DFT results

At the HSE level, an oxygen interstitial in BN [#216] (lowest-energy structure on the migration pathway) (remark: not checked against measurements) shows a relaxation volume in charge state 0 of 10.0 Å^3.

At the r²SCAN level, iron on the lanthanum site in hexagonal La2O3 [#164] (most favourable atomic arrangement for each defect charge) (remark: not checked against measurements) shows a relaxation volume for q = +2, EF at the VBM of -1.7 Å^3 and a ΔV_rel (q = +2, EF = EC) of -1.1 Å^3.

At the r²SCAN level, cobalt on the ruthenium site in AlRu [#221] (remark: it's magnetic in only some functionals) shows a relaxation volume V_rel calculated with a supercell of 216 lattice sites of -3.4 Å^3, a shortest defect–Al distance of 2.56 Å, a Bader charge on the Co point-defect atom of -1.22 e and a Co defect site moment along the supercell's total magnetic moment of 0.37 μ_B.

At the r2SCAN (VASP) level, Sb on P's site at the intrinsic stacking fault on (111) in InP [#216] (net charge 0 e) shows a relaxation volume at a bulk-like site far from the fault plane of 15.5 Å^3.

At the r²SCAN level, Ge on Au's site in Au [Fm-3m] (remark: the same calculation in PBEsol missed its lab check) shows a relaxation volume ΔV_rel of 0.6 Å^3, a dE_f/dε for biaxial strain in the (111) plane, tension positive of -3 meV/% and a formation energy change per unit tensile strain under [100] uniaxial stress of 0 meV/%.

According to RPBE, Nb on Pt's site in Pt [Fm-3m] (remark: the same calculation in PBEsol missed its lab check) has a relaxation volume ΔV_rel of 1.3 Å^3, a dE_f/dε for biaxial strain in the (111) plane, tension positive of -14 meV/% and a formation energy change per unit tensile strain under [100] uniaxial stress of -3 meV/%.

According to r²SCAN, chlorine on the oxygen site complexed with an oxygen vacancy in α-quartz GeO2 [#152] (lowest-energy structure on the migration pathway) (remark: a rival form or path lies close; not checked against measurements) has a relaxation volume for q = +1, EF at the VBM of 1.0 Å^3 and a ΔV_rel (q = +1, EF = EC) of 7.7 Å^3.

According to DD-r2SCAN, an oxygen vacancy in cubic O3Y2 (most favourable atomic arrangement for each defect charge) (remark: not checked against measurements) has a relaxation volume for q = +2, EF at the VBM of 3.1 Å^3, a ΔV_rel (q = +2, EF = EC) of 12.5 Å^3, a (dE_f/dε_∥)_min over orientations, (001) biaxial strain, tension positive, q = +2, EF = E_VBM of -36 meV/%, a maximum dE_f/dε over defect orientations for biaxial tensile strain in the (001) plane, q = +2, EF at the VBM of -24 meV/%, a dE_f/dε for uniaxial stress ∥ [110] (ε > 0 in tension, q = +2, EF = E_VBM, min. over orientations) of -36 meV/% and a formation energy change per unit tensile strain under [110] uniaxial stress, highest value over orientations, q = +2, EF at the valence band maximum of 11 meV/%.

At the r²SCAN level, a silicon vacancy in Ni2Si [#62] shows a relaxation volume V_rel calculated with a supercell of 192 lattice sites of -6.1 Å^3 and a minimum distance between the vacant lattice site and Ni of 2.17 Å.

At the HSE level, a hydrogen interstitial complexed with an oxygen interstitial in o-HfO2 [#29] (most favourable atomic arrangement for each defect charge) (remark: not checked against measurements) shows a relaxation volume for q = -1, EF at the VBM of 9.7 Å^3, a ΔV_rel (q = -1, EF = EC) of 8.3 Å^3, a rate of change of the formation energy with equibiaxial tensile strain in (001), charge -1, Fermi level at the top of the valence band of -112 meV/% and a strain sensitivity of the charged-state formation energy at the VBM, q = -1, uniaxial tensile stress along [100], signed per unit tensile strain of -34 meV/%.

According to r²SCAN, gallium on the aluminum site in CsCl-type AlNi (remark: not checked against measurements) has a relaxation volume ΔV_rel of 0.3 Å^3, a dE_f/dε for biaxial strain in the (001) plane, tension positive of -2 meV/% and a formation energy change per unit tensile strain under [100] uniaxial stress of -1 meV/%.

At the HSE level, N on O's site in HfZrO4 [Pc] (an ordered alloy, in its lowest form at each charge) (remark: not checked against measurements) shows a relaxation volume for q = -1, EF at the VBM of 2.5 Å^3, a ΔV_rel (q = -1, EF = EC) of 0.8 Å^3, a rate of change of the formation energy with equibiaxial tensile strain in (001), charge -1, Fermi level at the top of the valence band of -28 meV/% and a strain sensitivity of the charged-state formation energy at the VBM, q = -1, uniaxial tensile stress along [100], signed per unit tensile strain of 19 meV/%.